First-principles data

NdFe4B4 [P42/n, no. 86], (1 2 0) facet | DFT-r2SCAN | surface energy per unit area: 2.21 J/m^2
Ca2V3O8 [C2/m, no. 12] | r2SCAN+U (remark: the magnetic order is undecided) | largest local moment: 0.81 μB | magnetization: 0.22 T | energy change from FM to the most stable non-FM ordering: 0.0 meV per magnetic atom
Gd2BiO2 [I4/mmm, no. 139] | DFT-r2SCAN | magnetization M: 0.00 μB per atom
CuBeGaSe3 [Cm, no. 8] | AFQMC on cohesion (against r2SCAN) | cohesive energy correction ΔE_coh from AFQMC: 0.03 eV atom⁻¹
MoCr22C6 [Fm-3m] | DFT-r2SCAN | formation energy: 0.12 eV atom⁻¹
dolomite CaMg(CO3)2 [R-3] | r2SCAN+rVV10 | G: 48.9 GPa | elastic modulus (E): 127 GPa [observed: shear modulus = 45.7 GPa (dolomite, 298 K, Voigt-Reuss-Hill average), Young's modulus = 116.6 GPa (dolomite)]
SrCuO2 [Cmcm] | r2SCAN+U | magnetization M: 0.00 μB per atom
Ti3IrO [Cmcm, no. 63] | DFT-r2SCAN | ρ_calc: 8.71 g/cm³ | decomposition energy ΔEd (compound minus competing phases): 0 meV per atom | cohesive energy of the solid: 6.40 eV atom⁻¹ | electronic density of states at the Fermi level N(EF): 0.66 per eV per atom
Al2SiTe [I-42d, no. 122], (1 1 0) facet | r2SCAN+rVV10 | ionization potential (IP): 5.15 eV
manganese monogermanide (MnGe) [P63/mmc, no. 194], (10-11) facet | DFT-r2SCAN | surface energy per unit area: 1.28 J/m^2
copper(II) metasilicate (CuSiO3) [Pmma, no. 51] | r2SCAN+U | ρ_calc: 4.01 g/cm³ | decomposition energy ΔEd (compound minus competing phases): 35 meV per atom
Ti3Tc2Al [P4/mmm, no. 123] | DFT-r2SCAN | theoretical band gap: 0.00 eV
RbAg3Te2 [C2/m, no. 12], (0 0 1) facet | DFT-r2SCAN | ionization potential (IP): 2.65 eV
ScCu2As2 [P-3m1, no. 164] | DFT-r2SCAN | compression modulus: 103 GPa
Ba3Sb2O6 [P-1] | G₀W₀@r2SCAN (with r2SCAN's spin-orbit coupling added) | theoretical lowest direct energy gap at the G0W0 level including spin–orbit interaction: 4.73 eV | theoretical difference between the direct and fundamental band gaps (G0W0+SOC): 0.04 eV
Cd2Pb2Sb3P [C2, no. 5] | r2SCAN+rVV10 | V/N: 33.4 Å^3/atom
Os2Sn3 [P-4c2, no. 116], (1 0 2) facet | DFT-r2SCAN (remark: may be polar) | surface energy per unit area: 1.41 J/m^2
Pd2Au5 [C2/c, no. 15] | DFT-r2SCAN | compression modulus: 161 GPa
HfSnO4 [P2/c, no. 13], (1 1 1) facet | DFT-r2SCAN | surface energy per unit area: 1.47 J/m^2
Mn4CoNi3Ge4 [Pm, no. 6] | DFT-r2SCAN (remark: the magnetic order is undecided) | largest local moment: 3.69 μB | magnetization: 0.00 T | magnitude of the spin polarisation P at the Fermi energy: 0.00 % | energy change from FM to the most stable non-FM ordering: -1.1 meV per magnetic atom
TaV5C4 [C2/m] | DFT-r2SCAN | ρ_calc: 7.43 g/cm³ | decomposition energy ΔEd (compound minus competing phases): 111 meV per atom | cohesive energy of the solid: 6.71 eV atom⁻¹ | electronic density of states at the Fermi level N(EF): 0.51 per eV per atom
GaCr5Se8 [C2/m, no. 12], double counting: fixed, bands: pbesol, kelvin: 600 | PBEsol+DMFT at 600 K with a fixed double counting | magnetic-ion contribution to the states at the poorer edge of the DMFT gap (0 if there is no gap or a wide band sets it): 32 %
CuAl8 [I4/mmm, no. 139] | DFT-r2SCAN | ρ_calc: 3.36 g/cm³ | decomposition energy ΔEd (compound minus competing phases): 54 meV per atom | cohesive energy of the solid: 3.64 eV atom⁻¹ | electronic density of states at the Fermi level N(EF): 0.34 per eV per atom
CsLi2Sb [Pmmn, no. 59] | DFT-HSE06 | theoretical smallest direct gap: 1.45 eV